Computed values

non-crystalline Al2O3 with 7.2 surface OH groups per square nanometer, reaction O-H* + HfCp2Me2 → O-Hf(C5H5)2Me* + CH4 (HfCp2Me2 = bis(cyclopentadienyl)dimethylhafnium), A = 1.11 nm², P = 10 Pa / transition-state theory on r2SCAN+rVV10 (remark: this method missed its lab check on sticking probabilities; includes a surface proton's move; one patch of a glass that a learned potential made; the slab has a lower form) / Arrhenius Ea of the reaction from the adsorbed state at 250 °C 0.17 eV / log10 of the frequency factor for reaction of the adsorbed molecule in s⁻¹ at 250 °C 13.0 / log10[k(250 °C)/s⁻¹] for the adsorbed precursor state reacting 11.4
Mo(110) (clean surface), reaction MoCl5 → MoCl4* + Cl* at a full inhibitor layer of diethyl disulfide (bound by Et2S2 → 2 C2H5S*; 2.6 per nm²), less one molecule per cell,, A = 1.54 nm², P = 10 Pa / transition-state theory on r2SCAN+rVV10 (remark: not checked against measurements; an unconfirmed saddle; the inhibitors move aside, over an unknown barrier; with estimated vibrations) / Arrhenius Ea of the reaction from the adsorbed state at 400 °C 0.14 eV / log10 of the frequency factor for reaction of the adsorbed molecule in s⁻¹ at 400 °C 13.2 / log10[k(400 °C)/s⁻¹] for the adsorbed precursor state reacting 12.1 / log10 of the backward rate constant (s⁻¹) at 400 °C 11.1 / log10 of the forward rate per site in s⁻¹ at 400 °C, ignoring the reverse reaction 4.1
TiN(111) with NH adsorbed at full coverage in the would-be N positions of the next layer, reaction N-H* + MoO2Cl2 → N-MoOCl2(OH)*, A = 0.93 nm², P = 10 Pa / transition-state theory on rev-vdW-DF2//r2SCAN+rVV10 (remark: this method missed its lab check on sticking probabilities; crowded by its periodic images; the adsorbed molecule is an ion) / Arrhenius Ea of the reaction from the adsorbed state at 250 °C 0.80 eV / log10[k(250 °C)/s⁻¹] for the adsorbed precursor state reacting 4.3 / log10 of the forward rate per site in s⁻¹ at 250 °C, ignoring the reverse reaction 0.3
native oxide of tungsten, modeled as amorphous WO3 with 4.1 OH per nm², reaction O-H* + MoO2Cl2 → O-MoO2Cl* + HCl at a full inhibitor layer of bis(dimethylamino)dimethylsilane (bound by SiMe2(NMe2)2 + 2 H* → SiC4H13N* + C2H7N; 2.0 per nm²), less one molecule per cell,, A = 1.46 nm², P = 10 Pa / transition-state theory on optB88-vdW//r2SCAN+rVV10 (remark: not checked against measurements; from a constrained structure, not a true saddle; one patch of a glass that a learned potential made; with estimated vibrations) / Arrhenius Ea of the reaction from the adsorbed state at 400 °C 0.49 eV / log10[k(400 °C)/s⁻¹] for the adsorbed precursor state reacting 9.5 / log10 of the backward rate constant (s⁻¹) at 400 °C 10.1 / log10 of the reactive sticking probability at 400 °C 0.0